Computed values

According to hybrid DFT (HSE06), a Zn substitutional on Pd (ZnPd) in PdCoLa2C [P4/mmm, No. 123] (sublattice concentration 1/6) has a substitutional energy of 1.08 eV.
At the DFT (r2SCAN) level, a Mg substitutional on Na (MgNa) (4-fold site) in Sn12SrNa10 [I-43m, No. 217] (sublattice concentration 1/20) (remark: doubtful) shows a substitutional energy of 0.82 eV.
According to DFT (r2SCAN), a Cd substitutional on Te (CdTe) (site 1 of 5) in Ga7Te10 [R32, No. 155] (sublattice concentration 1/20) (remark: doubtful: it includes the strain energy of another functional's geometry) has a substitutional energy of 2.61 eV.
According to DFT (r2SCAN), a Pb substitutional on Sc (PbSc) in orthorhombic perovskite AlScO3 (sublattice concentration 1/8) has a substitutional energy of 8.35 eV.
At the PET-OMAD-S (machine-learned potential) level, an Au substitutional on Ag (AuAg) in Ag2Ba3 [R-3, No. 148] (sublattice concentration 1/12) shows a substitutional energy of -0.95 eV.
At the SG4 level, In substituting for Si (site 4 of 9) in Ge5Si9C2 [Pm] (1 in 18) shows a substitutional energy of 1.22 eV.
At the MS1 level, a Ba substitutional on Sr (BaSr) in Ta3SrO6 [R3m, No. 160] (sublattice concentration 1/5) (remark: doubtful: it includes the strain energy of another functional's geometry) shows a substitutional energy of -0.02 eV.
At the r²SCAN+D4 level, a Cd substitutional on Ag (CdAg) in Al3AgAs2Te2 [P-4m2, No. 115] (sublattice concentration 1/4) (remark: doubtful: it includes the strain energy of another functional's geometry) shows a substitutional energy of 0.72 eV.